DFT results

According to r²SCAN, a Si-for-As substitution in gallium arsenide (GaAs) (charge -1) has a distance from Si to Ga (the 4 nearest Ga) of 2.38 Å and a stretching force constant between Si and Ga (the 4 nearest Ga) of 7.8 eV/Å². According to HSE06 on r2SCAN geometries, a Zn atom (bonded to 4 O; to 5 O without the defect; 2.72 Å from the defect) at an O vacancy (charge +2; the missing O was bonded to 1 In, 1 Ga and 2 Zn; nearest metals Zn at 2.1 Å, In at 2.5 Å, Ga at 2.6 Å, Zn at 2.7 Å and Zn at 3.5 Å) in a-InGaZnO (In:Ga:Zn = 4:2:3) (remark: such values missed their lab check; a learned potential made the glass; includes a lasting rearrangement of the glass) has a quadrupole coupling C_Q of ⁶⁷Zn of 32.3 MHz. At the HSE06 (relaxed in HSE06) + transition-state theory with r2SCAN prefactors level, oxygen vacancy (V_O) in amorphous indium gallium zinc oxide with In:Ga:Zn = 3:2:1 (mean over samples) (remark: a learned potential made the glass; not checked against measurements) shows a log10 of the defect's diffusivity in cm²/s (charge +2, at 100 °C) of -19.4, a log10 of the defect's diffusivity in cm²/s (charge +2, at 200 °C) of -15.5, a log10 of the defect's diffusivity in cm²/s (charge +2, at 300 °C) of -13.0 and a log10 of the defect's diffusivity in cm²/s (charge +2, at 400 °C) of -11.2. At the ωB97X-D3(BJ) level, the reactant complex of the gas-phase reaction HfCpCl3 + Si(OH)(CH3)(OSiH3)2 → Hf(OSi(CH3)(OSiH3)2)Cl3 + CpH (singlet; second reactant: a molecular model of a silanol beside a methyl; surface modeled: a low-k organosilicate) shows a Hf-C distance (bond that the reaction breaks) of 2.46 Å, a Hf-C Mayer bond order (bond that the reaction breaks) of 1.92, a H-O distance (bond that the reaction breaks) of 0.97 Å, a H-O Mayer bond order (bond that the reaction breaks) of 0.86, a Hf-O distance (bond that the reaction forms) of 2.29 Å and a Hf-O Mayer bond order (bond that the reaction forms) of 0.39. According to LDA, Ca,Ta-codoped polar orthorhombic ZrO2 (Pca2₁) with 3.12% Ca and 6.25% Ta on the cation sites (stress-free, one quasi-random Zr29Ta2CaO64 cell, uniform polarization reversal with oxygen crossing the cation planes, through Pbcm) (remark: not checked against measurements) has a switching barrier of 130.7 meV per formula unit, an energy of the reversed state relative to the start, with the dopants left in place of 0.4 meV per formula unit and a spontaneous polarization (half the charge switched along c) of 66.1 μC/cm². According to r²SCAN, lithium niobate (LiNbO3) (R3c) (LiNbO3-type structure, in tension along [10-11], other stresses relaxed) has a transverse strain (perpendicular to the load and to [-12-10], at 1% tensile strain) of -0.4 %, a transverse strain (perpendicular to the load and to [-12-10], at 2.5% tensile strain) of -1.0 %, a transverse strain (perpendicular to the load and to [-12-10], at 5% tensile strain) of -1.6 %, a transverse strain (perpendicular to the load and to [-12-10], at 7.5% tensile strain) of -2.0 %, a transverse strain (perpendicular to the load and to [-12-10], at 8.1% tensile strain) of -2.0 % and a transverse strain (perpendicular to the load and to [-12-10], at 8.8% tensile strain) of -1.9 %. At the r2SCAN + harmonic transition-state theory level, a Si dangling bond (backed by two N and one O) near the interface of Si2N2O on Si(001) (3.5 Å into the amorphous Si2N2O from interface 1, total charge +1, reaction: among the atoms of Si-H + H on an anion, a step that breaks O-H and forms H-H) (remark: one path at one site in one model; a more direct path may be much lower; the H2 is bound to the site; a doubtful saddle; no saddle lies above both ends; only H's modes are counted; no tunnelling; not checked against measurements) shows a kinetic isotope effect on the forward rate, hydrogen over deuterium (at 125 °C) of 1.7 and a kinetic isotope effect on the forward rate, hydrogen over deuterium (at 400 °C) of 1.2. According to rev-vdW-DF2, CHNH* dissociation into CH* and NH* on Cu(111) (remark: this method missed its lab check) has an activation barrier from the adsorbed reactant of 1.52 eV. According to PBEsol + defect scattering theory, a W-for-Si substitution in titanium disilicide (TiSi2) (Cmcm) (the 4c Si site whose nearest neighbor is Si at 2.51 Å) (remark: not checked against measurements) has a residual resistivity in the dilute limit (averaged over directions) of 92.7 μΩ cm per at.%. According to r2SCAN+rVV10, Ce-substituted Hf0.5Zr0.5O2 with the tetragonal P42/nmc structure and an Ce cation fraction of 12.5% (clamped to the polar phase's (111) plane at +2% biaxial strain, in its own lowest orientation, one quasi-random Hf14Zr14Ce4O64 cell) (remark: the tetragonal cell is distorted, and is tetragonal only on average) has a mean Bader charge of Ce of 2.41 e, a mean Bader charge of Hf of 2.73 e, a mean Bader charge of Zr of 2.70 e and a mean Bader charge of O of -1.34 e. At the transition-state theory on CCSD(T)//PBE0-D3(BJ) level, the gas-phase reaction SiMe3(NiPr2) → SiMe3(NHiPr) + propene (remark: not checked against measurements) shows a log10 of the high-pressure rate constant in s⁻¹ (200 °C) of -18.2, a log10 of the high-pressure rate constant in s⁻¹ (300 °C) of -12.7 and a log10 of the high-pressure rate constant in s⁻¹ (400 °C) of -8.9. At the PBE0-D3(BJ) on r2SCAN+rVV10 geometries level, one Kr atom in a-C:H with a hydrogen content of 36 at.% (simulation cell C96H54) (at one cell's bottleneck, in a ring of 21 C atoms, centred 1.72 Å from the nearest atom of the undisturbed glass, closest contact Kr to H 2.11 Å) (remark: not checked against measurements; the glass is a bond-switching model) shows a barrier to permeation (highest point of the easiest path through the glass, relative to the free gas) of 2.69 eV and a barrier to diffusion (highest point of the easiest path through the glass, relative to the lowest site) of 2.14 eV. At the r2SCAN with a full core hole level, an O atom (of a hydroxyl; neighbours Ga at 1.87 Å (which has 4 O), In at 2.14 Å (6 O); H at 1.022 Å; 1.02 Å from the defect) at interstitial H (charge +1; as a hydroxyl; nearest metals Ga at 2.3 Å, Zn at 2.5 Å, Zn at 2.7 Å, In at 2.8 Å and In at 3.5 Å) in amorphous InGaZnO4 generated with a cooling rate of 270 K/ps (1 eV broadening, energy scale calibrated to ZnO's measured peak) (remark: not checked against measurements; a learned potential made the glass; includes a lasting rearrangement of the glass) shows a peak cross-section of the O K-edge absorption (1st of 4 peaks) of 0.87 Mb, a peak cross-section of the O K-edge absorption (2nd of 4 peaks) of 1.25 Mb, a peak cross-section of the O K-edge absorption (3rd of 4 peaks) of 0.50 Mb and a peak cross-section of the O K-edge absorption (4th of 4 peaks) of 0.36 Mb. At the scalar-relativistic r2SCAN level, an isolated neutral Mg–Sc atom pair (lowest electronic state found, relative to the separate atoms) (remark: not checked against measurements) shows an interaction energy (2.8 Å apart) of -0.254 eV. According to rev-vdW-DF2, the reaction Ru(EtCp)2* → Ru(cyclo[C(CHCH3)CHCHCHCH])(EtCp)* + H* on Ru(0001) precovered with 1.3 (EtCp) per nm² (1.59 nm² cell) (remark: this method missed its lab check on clean surfaces' barriers) has an activation barrier from the adsorbed reactant of 0.56 eV and an energy of the transition state less that on the clean surface, both relative to the gas of 0.47 eV. At the r²SCAN level, nickel monosilicide (NiSi) (Pnma) (MnP-type structure, axes b < a < c, in tension along [010], other stresses relaxed) (remark: not well converged with the k-mesh, so an early peak may not be real) shows a true tensile stress (at 1% tensile strain) of 1.08 GPa, a true tensile stress (at 2.5% tensile strain) of 2.85 GPa, a true tensile stress (at 5% tensile strain) of 6.00 GPa, a true tensile stress (at 7.5% tensile strain) of 9.87 GPa, a true tensile stress (at 8.8% tensile strain) of 11.5 GPa and a true tensile stress (at 10% tensile strain) of 12.1 GPa.